Calculations on the Ti_Sc defect in Sc4MoAl3 in I4/mmm, No. 139 (Ti doping level: 5%) with r2SCAN yield a lattice parameter a of 4.753 angstrom, a lattice parameter c of 13.39 angstrom, an average distance from the dopant site to its 14 nearest neighbors of 3.046 angstrom and a relative change in volume per atom of -0.886 %.
Calculations on the (101) surface of Nb4Mo in I4/m (8.8 Å film) with PBEsol yield a DOS within ~0.2 eV of EF of 1.137 states/eV per atom.